Compound  Symmetry  System  Theory  Remark  Surface energy per unit area [J/m2]
Ta5Si3N(10-11) surface  No. 193  -  r2SCAN  -  2.30
Fe2MnAl(110) surface  No. 139  -  r2SCAN  -  2.10
Li3Zn2SbO6(11-1) surface  No. 12  -  r2SCAN  -  0.90
Sr3Al2O6  P21  (011) surface  r2SCAN  -  0.94
Lu3Fe7Co2(01-15) surface  No. 166  -  r2SCAN  -  1.99
ordered Mg0.8Cd0.2Se(11-23) surface  No. 160  -  r2SCAN  may be polar  0.61
NbNi3(102) surface  No. 59  spin-paired calculation  r2SCAN  -  2.57
mercuric chloride (HgCl2)  No. 62  (211) surface  r2SCAN+rVV10  -  0.22
BiScSe(110) surface  No. 129  -  r2SCAN  -  0.39
ordered AlSb0.25As0.75(110) surface  No. 215  -  r2SCAN+rVV10  -  0.88
YCo4B(11-21) surface  No. 191  -  r2SCAN  -  2.20
RhGeS  P21/c  (010) surface  r2SCAN  -  1.21
Bi6VO12(10-11) surface  No. 148  -  r2SCAN  -  0.13
HfTi2N2  Immm  (103) surface  r2SCAN  -  1.82
Zr3Cu4Si2(11-20) surface  No. 189  -  r2SCAN  -  2.07
Nb5Sb4(120) surface  No. 87  -  PBEsol  -  1.11
BaYCuTe3(011) surface  No. 63  -  r2SCAN  -  0.37
BaSn3O4  P-62c  (10-12) surface  r2SCAN+rVV10  -  0.81
NiMnFeS4(101) surface  No. 74  -  r2SCAN  -  0.77
Fe5Co  Cmmm  (101) surface  r2SCAN  -  2.72
ZrCoP(112) surface  No. 62  spin-paired calculation  r2SCAN+rVV10  -  2.42
AgIn3As2Te2  P-4m2  (001) surface  r2SCAN+rVV10  -  0.32
MnGaAl(102) surface  No. 38  -  r2SCAN  -  1.42
Ni2NbGa(11-23) surface  No. 194  -  r2SCAN  -  2.53